First-principles data

Q: What does AM05 give for CsLi₂I₃ (No. 115)?
A: The G_VRH is 5.54 GPa, the modulus of elasticity (Hill average) is 14.42 GPa, the C11 is 21.19 GPa, the C12 is 5.66 GPa and the C13 is 9.30 GPa.

Task: estimate the r2SCAN result for V₂AgO₆ (No. 2) (at 8 GPa).
Answer: net spin moment 0.02 μ_B/atom

Task: estimate the PET-OMat-S (machine-learned potential) result for Rb₂SnSeTe (No. 11) (remark: without LO-TO splitting).
Answer: highest optical phonon frequency at Γ 204 1/cm

Task: estimate the PBEsol result for ScCuNiGe₂ (No. 119).
Answer: mass density 6.934 g cm⁻³, mean nearest-neighbor separation 2.468 Å, a 3.841 Å, c 10.15 Å and ⟨d⟩ from the Sc site to its 16 NNs 3.074 Å